Computed values

When K2LiOCl (space group P4/mmm) is calculated with r2SCAN, the mean lattice thermal conductivity at 300 K is 4.745 W/(m K), the lattice thermal conductivity across the c axis at 300 K is 2.213 W/(m K), the lattice thermal conductivity along the c axis at 300 K is 9.809 W/(m K) and the mean lattice thermal conductivity at 300 K with a single isotope of each element is 4.840 W/(m K).
When tetragonal AgInSe2 is calculated with PET-OMAD-S (machine-learned potential), the mean lattice thermal conductivity at 300 K is 1.161 W/(m K), the lattice thermal conductivity across the c axis at 300 K is 1.189 W/(m K), the lattice thermal conductivity along the c axis at 300 K is 1.106 W/(m K) and the mean lattice thermal conductivity at 300 K with a single isotope of each element is 1.164 W/(m K). In the lab, it shows a thermal conductivity of 3 W/(m K) (chalcopyrite, 300 K) and a thermal conductivity of 3 W/(m K) (298 K).
We ran PET-MAD-S 1.6+D3(BJ) (machine-learned potential) on HfPtSi (space group F-43m) (under an applied pressure of 10 GPa) and found that its mean lattice thermal conductivity at 300 K is 45.61 W/(m K) and its mean lattice thermal conductivity at 300 K with a single isotope of each element is 47.67 W/(m K).
We ran PET-OMAD-S (machine-learned potential) on MgO (space group P42/mnm) (-1.5% uniaxial strain along [110]) and found that its mean lattice thermal conductivity at 300 K is 63.35 W/(m K), its lattice thermal conductivity across the c axis at 300 K is 56.63 W/(m K), its lattice thermal conductivity along the c axis at 300 K is 76.78 W/(m K) and its mean lattice thermal conductivity at 300 K with a single isotope of each element is 68.20 W/(m K). Experimentally, unstrained MgO (Fm-3m) has a thermal conductivity of 36 W/(m K) (approximate value) and a thermal conductivity of 34.3 W/(m K) (ceramic, 293 K, 3-7% porosity).
We ran PET-OMAD-S (machine-learned potential) on Mg3BeSe4 (space group P-43m) and found that its mean lattice thermal conductivity at 300 K is 14.35 W/(m K) and its mean lattice thermal conductivity at 300 K with a single isotope of each element is 15.57 W/(m K).
When Cd3Se2S (space group Cmc21) is calculated with PBEsol, the mean lattice thermal conductivity at 300 K is 7.229 W/(m K) and the mean lattice thermal conductivity at 300 K with a single isotope of each element is 7.399 W/(m K).
We ran r2SCAN on LaYV2O8 (space group I-4m2) and found that its mean lattice thermal conductivity at 300 K is 6.071 W/(m K), its lattice thermal conductivity across the c axis at 300 K is 5.527 W/(m K), its lattice thermal conductivity along the c axis at 300 K is 7.158 W/(m K) and its mean lattice thermal conductivity at 300 K with a single isotope of each element is 6.076 W/(m K).
When MgZn2Te3 (space group P-4m2) is calculated with PET-OMAD-S (machine-learned potential), the mean lattice thermal conductivity at 300 K is 9.964 W/(m K), the lattice thermal conductivity across the c axis at 300 K is 11.04 W/(m K), the lattice thermal conductivity along the c axis at 300 K is 7.806 W/(m K) and the mean lattice thermal conductivity at 300 K with a single isotope of each element is 10.29 W/(m K).
We ran PET-OMAD-S (machine-learned potential) on CuZn2GaS4 (space group I-42m) and found that its mean lattice thermal conductivity at 300 K is 17.91 W/(m K), its lattice thermal conductivity across the c axis at 300 K is 17.77 W/(m K), its lattice thermal conductivity along the c axis at 300 K is 18.18 W/(m K) and its mean lattice thermal conductivity at 300 K with a single isotope of each element is 18.36 W/(m K).
We ran PET-MAD-S 1.6 (machine-learned potential) on Zn2SO (space group Pmc21) and found that its mean lattice thermal conductivity at 300 K is 18.39 W/(m K) and its mean lattice thermal conductivity at 300 K with a single isotope of each element is 19.25 W/(m K).
When SiTeS (space group I212121) is calculated with r2SCAN, the mean lattice thermal conductivity at 300 K is 4.302 W/(m K) and the mean lattice thermal conductivity at 300 K with a single isotope of each element is 4.405 W/(m K).
When Mg2ZnO3 (space group I4/mmm) (under an applied pressure of 4 GPa) is calculated with r2SCAN, the mean lattice thermal conductivity at 300 K is 25.38 W/(m K), the lattice thermal conductivity across the c axis at 300 K is 28.96 W/(m K) and the mean lattice thermal conductivity at 300 K with a single isotope of each element is 26.41 W/(m K).
When ZrSnO4 (space group Cmmm) is calculated with PET-OMAD-S (machine-learned potential), the mean lattice thermal conductivity at 300 K is 25.50 W/(m K) and the mean lattice thermal conductivity at 300 K with a single isotope of each element is 26.20 W/(m K).
We ran PET-OMat-S+D3(BJ) (machine-learned potential) on 1T-HfS2 (space group P-3m1) and found that its mean lattice thermal conductivity at 300 K is 11.06 W/(m K), its lattice thermal conductivity across the c axis at 300 K is 15.05 W/(m K), its lattice thermal conductivity along the c axis at 300 K is 3.087 W/(m K) and its mean lattice thermal conductivity at 300 K with a single isotope of each element is 11.13 W/(m K).
We ran PBEsol on Mg2Zn3O5 (space group I4/mmm) (remark: doubtful: two programs disagree under PBEsol) and found that its mean lattice thermal conductivity at 300 K is 12.67 W/(m K), its lattice thermal conductivity across the c axis at 300 K is 13.64 W/(m K) and its mean lattice thermal conductivity at 300 K with a single isotope of each element is 12.86 W/(m K).
We ran PET-OMat-S+D3(BJ) (machine-learned potential) on calcite-type MgCO3 (-4.5% uniaxial deformation along [1-100]) and found that its mean lattice thermal conductivity at 300 K is 16.72 W/(m K) and its mean lattice thermal conductivity at 300 K with a single isotope of each element is 17.03 W/(m K). Experimentally, unstrained MgCO3 (magnesite, R-3c) has a thermal conductivity of 5.83 W/(m K).